First-principles data

formula  space group  functional  density of states within about 0.2 eV of the Fermi level [states/eV per atom]
RuCuAl4  P4/mmm  DFT-PBEsol  0.350